## NbV3O8 [Cm]
r2SCAN+U and HSE06 results
highest electromechanical coupling k² in the thickness-shear mode: 3.1 %
largest effective e31 of a substrate-clamped film: 0.50 C/m2
maximum harvesting FOM (e31,f)²/(ε_0ε_r): 2.0 GPa

## Sr2ZnSnO5 [Cmc2_1]
r²SCAN results
highest electromechanical coupling k² in the thickness-shear mode: 13.2 %
largest effective e31 of a substrate-clamped film: 1.13 C/m2
maximum harvesting FOM (e31,f)²/(ε_0ε_r): 8.8 GPa

## Sr2Si5N8 [Pmn2_1]
r²SCAN results
highest electromechanical coupling k² in the thickness-shear mode: 0.2 %
largest effective e31 of a substrate-clamped film: 0.16 C/m2
maximum harvesting FOM (e31,f)²/(ε_0ε_r): 0.2 GPa

## ordered Hg0.125Cd0.875Te [F-43m]
r2SCAN+rVV10 and r2SCAN results
highest electromechanical coupling k² in the thickness-shear mode: 0.4 %
largest effective e31 of a substrate-clamped film: 0.10 C/m2
maximum harvesting FOM (e31,f)²/(ε_0ε_r): 0.1 GPa

## Cu2ZnSiS4 [Pc]
r²SCAN results
highest electromechanical coupling k² in the thickness-shear mode: 0.5 %
largest effective e31 of a substrate-clamped film: 0.19 C/m2
maximum harvesting FOM (e31,f)²/(ε_0ε_r): 0.5 GPa

## Sb2Te2Se [R3m]
r2SCAN+rVV10 and r2SCAN results
highest electromechanical coupling k² in the thickness-shear mode: 5.6 %
largest effective e31 of a substrate-clamped film: 2.87 C/m2
maximum harvesting FOM (e31,f)²/(ε_0ε_r): 3.2 GPa

## Cu2CdGeSe3S [Cm]
r²SCAN results
highest electromechanical coupling k² in the thickness-shear mode: 0.6 %
largest effective e31 of a substrate-clamped film: 0.15 C/m2
maximum harvesting FOM (e31,f)²/(ε_0ε_r): 0.2 GPa

## KYSiS4 [P2_1]
r²SCAN results
highest electromechanical coupling k² in the thickness-shear mode: 1.0 %
largest effective e31 of a substrate-clamped film: 0.17 C/m2
maximum harvesting FOM (e31,f)²/(ε_0ε_r): 0.43 GPa